triclinic As3Cl3S2Se (P1, no. 1) (P1 configuration, 33% heteroatomic pairs) was studied in PET-OMat-S (machine-learned potential) (remark: doubtful: it includes the strain energy of another functional's geometry), where its total-energy difference E − E(ordered R3) equals 65.58 meV per atom.

Li2SiWO6 (R-3) (R-3 order with 100% unlike pairs) was studied in LDA (remark: doubtful: it includes the strain energy of another functional's geometry), where its total-energy difference E − E(ordered R3) equals 4.710 meV per atom.